DFT results

Formula  Symmetry  System  Method  Remark  Result
Al3NiRh2  #123  -  HSE  -  near-Fermi-level density of states (DOS, window half-width ≈ 0.4 eV) 0.260 states/eV per atom; VRH shear modulus G 104.2 GPa; aggregate Young's modulus Y (VRH) 266.5 GPa; elastic stiffness constant C11 302.6 GPa; elastic stiffness constant C12 160.8 GPa; elastic stiffness constant C13 137.1 GPa
GaTi3CN  #164  neutral V_Ti defect (next to 3 N), supercell of 48 atoms  r²SCAN  -  near-Fermi-level density of states (DOS, window half-width ≈ 0.4 eV) 0.351 states/eV per atom
Nb5As4  #87  Ta_Nb defect (12-fold site), 1-in-15 replacement  BEEF-vdW  -  near-Fermi-level density of states (DOS, window half-width ≈ 0.4 eV) 0.438 states/eV per atom
Mg2Pd4AuBi  R-3m  neutral Mg-on-Bi antisite, 32-atom cell  r2SCAN+SOC  -  near-Fermi-level density of states (DOS, window half-width ≈ 0.4 eV) 0.389 states/eV per atom
ZrTiCN  #160  O_N defect, 1-in-7 replacement  BLYP  -  near-Fermi-level density of states (DOS, window half-width ≈ 0.4 eV) 0.317 states/eV per atom
Cu2CoTi  #123  -  GGA-PBEsol  -  near-Fermi-level density of states (DOS, window half-width ≈ 0.4 eV) 1.043 states/eV per atom
MnSe  #166  -  HSE  not the ground state; doubtful: the result may owe much to the strain of another method's geometry  near-Fermi-level density of states (DOS, window half-width ≈ 0.4 eV) 0.093 states/eV per atom; spin polarisation in the vicinity of the Fermi level 40.04 %
Al2W3Ti3  #155  Ta_W defect, 1-in-12 replacement  GGA-PBEsol  -  near-Fermi-level density of states (DOS, window half-width ≈ 0.4 eV) 1.075 states/eV per atom
Ni2ZnSe4  #141  Ga_Zn defect, 1-in-4 replacement  r2SCAN+SOC  -  near-Fermi-level density of states (DOS, window half-width ≈ 0.4 eV) 0.619 states/eV per atom
Al5Ni  #140  -  TM  -  near-Fermi-level density of states (DOS, window half-width ≈ 0.4 eV) 0.292 states/eV per atom
InHg10Ba3  #12  -  HSE  -  near-Fermi-level density of states (DOS, window half-width ≈ 0.4 eV) 0.427 states/eV per atom
Cu4PdSb  #216  neutral V_Sb defect, supercell of 24 atoms  r2SCAN+SOC  -  near-Fermi-level density of states (DOS, window half-width ≈ 0.4 eV) 0.389 states/eV per atom
In5Ni6Mg  #12  -  GGA-PBEsol  -  near-Fermi-level density of states (DOS, window half-width ≈ 0.4 eV) 0.537 states/eV per atom; VRH shear modulus G 46.47 GPa; aggregate Young's modulus Y (VRH) 124.6 GPa; VRH Poisson's ratio 0.341; longitudinal sound velocity vl (polycrystalline) 4.637 km/s; aggregate shear-wave velocity VS 2.279 km/s
Zn3Pt2Sr  #191  neutral Sr_i defect, supercell of 36 atoms  r²SCAN  -  near-Fermi-level density of states (DOS, window half-width ≈ 0.4 eV) 0.388 states/eV per atom
Ag8AuPt2  #12  -  GGA-PBEsol  -  near-Fermi-level density of states (DOS, window half-width ≈ 0.4 eV) 0.329 states/eV per atom; VRH shear modulus G 41.13 GPa; aggregate Young's modulus Y (VRH) 112.9 GPa; VRH Poisson's ratio 0.372; longitudinal sound velocity vl (polycrystalline) 3.878 km/s; aggregate shear-wave velocity VS 1.749 km/s
NpOSe  #129  -  MS-PBEl  doubtful  near-Fermi-level density of states (DOS, window half-width ≈ 0.4 eV) 1.233 states/eV per atom; spin polarisation in the vicinity of the Fermi level 99.08 %
Ni2PdPtSi2  #99  -  vdW-DF2  -  near-Fermi-level density of states (DOS, window half-width ≈ 0.4 eV) 0.250 states/eV per atom
Ni3CoSi4  #146  -  HSE  -  near-Fermi-level density of states (DOS, window half-width ≈ 0.4 eV) 0.185 states/eV per atom
Fe4GaAl3  Pmmm  Ru substituting for Fe (next to 8 Al), 1 in 16  GGA-PBEsol  -  near-Fermi-level density of states (DOS, window half-width ≈ 0.4 eV) 1.057 states/eV per atom; spin polarisation in the vicinity of the Fermi level -57.80 %; net spin magnetization integrated over the cell 10.98 μ_B; largest on-site spin moment 1.096 μ_B
Al4CuNi2Co  #166  Ag_Ni defect, 1-in-8 replacement  HSE  -  near-Fermi-level density of states (DOS, window half-width ≈ 0.4 eV) 0.278 states/eV per atom
Sc3Pd2In3  P-62m  neutral Pd vacancy, 24-atom cell  WC  -  near-Fermi-level density of states (DOS, window half-width ≈ 0.4 eV) 0.661 states/eV per atom
Pt2Sc3Mg  #26  Ti_Sc defect (site 1 of 3), 1-in-12 replacement  HSE  -  near-Fermi-level density of states (DOS, window half-width ≈ 0.4 eV) 0.551 states/eV per atom
RuMnYC2  #119  Fe_Ru defect, 1-in-5 replacement  GGA-PBEsol  -  near-Fermi-level density of states (DOS, window half-width ≈ 0.4 eV) 0.648 states/eV per atom; spin polarisation in the vicinity of the Fermi level -12.22 %; largest on-site spin moment 0.906 μ_B
CoHf3  #63  neutral V_Co defect, supercell of 24 atoms  r2SCAN+rVV10  -  near-Fermi-level density of states (DOS, window half-width ≈ 0.4 eV) 1.129 states/eV per atom
Cr3C2  Cmcm  V substituting for Cr (site 1 of 2), 1 in 18  GGA-PBEsol  -  near-Fermi-level density of states (DOS, window half-width ≈ 0.4 eV) 0.744 states/eV per atom
BaLaPt8B2  P6/mmm  neutral B vacancy, 36-atom cell  r2SCAN+SOC  -  near-Fermi-level density of states (DOS, window half-width ≈ 0.4 eV) 0.509 states/eV per atom
ordered Nb2In0.5Ga0.5B  #187  neutral V_B defect, supercell of 32 atoms  rev-vdW-DF2  -  near-Fermi-level density of states (DOS, window half-width ≈ 0.4 eV) 0.497 states/eV per atom
D88 Zr5Si3  -  -  TASK  -  near-Fermi-level density of states (DOS, window half-width ≈ 0.4 eV) 0.429 states/eV per atom
PdPt6Mg  #225  neutral V_Pt defect, supercell of 32 atoms  r2SCAN+SOC  -  near-Fermi-level density of states (DOS, window half-width ≈ 0.4 eV) 0.951 states/eV per atom
C15 Co2Ti  -  Ge_Ti defect, 1-in-8 replacement  HSEsol  -  near-Fermi-level density of states (DOS, window half-width ≈ 0.4 eV) 0.457 states/eV per atom; spin polarisation in the vicinity of the Fermi level -1.12 %; net spin magnetization integrated over the cell 17.6 μ_B; largest on-site spin moment 1.828 μ_B
W4Ta3N7  #187  C_N defect (site 4 of 4), 4.76% C substitution  GGA-PBEsol  -  near-Fermi-level density of states (DOS, window half-width ≈ 0.4 eV) 0.385 states/eV per atom
AgPd3Ca2Sb4  #115  neutral V_Ca defect, supercell of 30 atoms  HSEsol  -  near-Fermi-level density of states (DOS, window half-width ≈ 0.4 eV) 0.376 states/eV per atom